crystal	case	method	remark	ΔBE(C 1s) referenced to C with 3 H neighbors and one N neighbor in gaseous Ta(NMe2)5 [eV]	initial-state part of the C 1s shift (relative to C bonded to 3 H and N in gaseous Ta(NMe2)5) [eV]
SiO2(101) (α-cristobalite, single SiOH: 4.9 nm⁻²)	C atom (in C10H31N5Ta; bonded to 3 H and N; one of 10 alike) of reacted Ta(NMe2)5 (turned into C10H31N5Ta (with H from the slab, on O)), θ = 0.61 nm⁻²	r2SCAN ΔSCF on r2SCAN+rVV10 geometries	not checked against measurements; other products may be lower	0.21	0.79